[r²SCAN] Y₃TaPt₁₂ in P4/mmm: interband ε2 (3 eV) = 22, interband ε2 (5 eV) = 10
[r²SCAN] Y₂Ni₄ZnSi₃ in P-4m2: interband ε2 (3 eV) = 9.0, interband ε2 (5 eV) = 7.3
[r²SCAN] V₅Pt in C2/m: interband ε2 (3 eV) = 26, interband ε2 (5 eV) = 8.2
[r2SCAN+rVV10] Sn3Bi in P4/mmm: interband ε2 (3 eV) = 2.3, interband ε2 (5 eV) = 2.6
[r²SCAN] Pd₂AgAl in P4/mmm: interband ε2 (0.5 eV) = 42, interband ε2 (0.75 eV) = 21, interband ε2 (1 eV) = 14, interband ε2 (1.25 eV) = 17, interband ε2 (1.5 eV) = 17, interband ε2 (2 eV) = 8.5
[r²SCAN] CrRh₃S₄ in P-43m: interband ε2 (3 eV) = 11, interband ε2 (5 eV) = 2.6
[r²SCAN] Sc₃Zr₂N₄ in R-3m: interband ε2 (3 eV) = 3.1, interband ε2 (5 eV) = 5.0
[r²SCAN] YReB₄ in Pbam: interband ε2 (3 eV) = 13, interband ε2 (5 eV) = 12
[r2SCAN+rVV10] La₄Bi₂SbSe in P2/m: interband ε2 (3 eV) = 11, interband ε2 (5 eV) = 8.9
[r²SCAN] Mg₁₄CuBi in P-6m2: interband ε2 (0.5 eV) = 139, interband ε2 (0.75 eV) = 105, interband ε2 (1 eV) = 73, interband ε2 (1.25 eV) = 53, interband ε2 (1.5 eV) = 37, interband ε2 (2 eV) = 16
[r²SCAN] Nb₂Ni₂Rh in P4/mbm: interband ε2 (0.5 eV) = 48, interband ε2 (0.75 eV) = 47, interband ε2 (1 eV) = 43, interband ε2 (1.25 eV) = 33, interband ε2 (1.5 eV) = 29, interband ε2 (2 eV) = 24
[r²SCAN] Y2Ru4Ge3P in P4mm: interband ε2 (3 eV) = 10, interband ε2 (5 eV) = 8.4
[r²SCAN] YIr₃Si₇ in R-3c: interband ε2 (3 eV) = 20, interband ε2 (5 eV) = 17
[r²SCAN] Sr₃Au₂ in R-3: interband ε2 (3 eV) = 1.6, interband ε2 (5 eV) = 4.3
[r²SCAN] Hf₃Zr₂Mn in Cmmm: interband ε2 (0.5 eV) = 64, interband ε2 (0.75 eV) = 53, interband ε2 (1 eV) = 37, interband ε2 (1.25 eV) = 31, interband ε2 (1.5 eV) = 28, interband ε2 (2 eV) = 23
[r²SCAN] Y₅Zn₄Al in P4/mmm: interband ε2 (3 eV) = 14, interband ε2 (5 eV) = 4.6
[r²SCAN] HoIrGe₂ in Immm: interband ε2 (0.5 eV) = 46, interband ε2 (0.75 eV) = 27, interband ε2 (1 eV) = 23, interband ε2 (1.25 eV) = 19, interband ε2 (1.5 eV) = 15, interband ε2 (2 eV) = 14
[r²SCAN] RuPdAs in F-43m: interband ε2 (3 eV) = 10, interband ε2 (5 eV) = 8.3
[r²SCAN] La₂AgZn₃Ga₄ in P-4m2: interband ε2 (3 eV) = 14, interband ε2 (5 eV) = 8.0
[r²SCAN] SrTl₃ in Pm-3m: interband ε2 (0.5 eV) = 86, interband ε2 (0.75 eV) = 42, interband ε2 (1 eV) = 33, interband ε2 (1.25 eV) = 21, interband ε2 (1.5 eV) = 14, interband ε2 (2 eV) = 5.8
[r²SCAN] ZrFe6Ge6 in P6/mmm: interband ε2 (0.5 eV) = 67, interband ε2 (0.75 eV) = 51, interband ε2 (1 eV) = 45, interband ε2 (1.25 eV) = 31, interband ε2 (1.5 eV) = 25, interband ε2 (2 eV) = 25
[r²SCAN] ZrAuZn₄ in P6/mmm: interband ε2 (0.5 eV) = 38, interband ε2 (0.75 eV) = 33, interband ε2 (1 eV) = 28, interband ε2 (1.25 eV) = 24, interband ε2 (1.5 eV) = 19, interband ε2 (2 eV) = 16
[r²SCAN] MnNi₅Te in P4/mmm: interband ε2 (0.5 eV) = 94, interband ε2 (0.75 eV) = 62, interband ε2 (1 eV) = 58, interband ε2 (1.25 eV) = 46, interband ε2 (1.5 eV) = 40, interband ε2 (2 eV) = 22
[r²SCAN] Nb₆Mo₅Pd in Immm: interband ε2 (0.5 eV) = 135, interband ε2 (0.75 eV) = 85, interband ε2 (1 eV) = 60, interband ε2 (1.25 eV) = 54, interband ε2 (1.5 eV) = 47, interband ε2 (2 eV) = 32